Simulation summary

adsorbed SiHCl$_{2}$ on a CoSi(100) surface terminated by cobalt and silicon and already carrying 2.6 acetylacetonate ligands per square nanometer, 1.56 nm² cell, acac: acetylacetonate by RPBE//rev-vdW-DF2 (remark: the same calculation in rev-vdW-DF2 missed its lab check on clean surfaces) -> E$_{form}$ (ref. HCl(g), SiH$_{4}$(g), H$_{2}$(g)) -1.61 eV
HCO adsorbed on Mo(110) with a precoverage of 7.1 CO nm⁻², 1.12 nm² surface supercell by rev-vdW-DF2 (remark: this method missed its lab check on clean surfaces; the layer rearranges into a higher form than its reference, and a lower one may exist) -> E$_{form}$ (ref. CH$_{4}$(g), H$_{2}$O(g), H$_{2}$(g)) 0.70 eV, ΔΔE_ads vs. clean surface (positive = weaker binding) 0.51 eV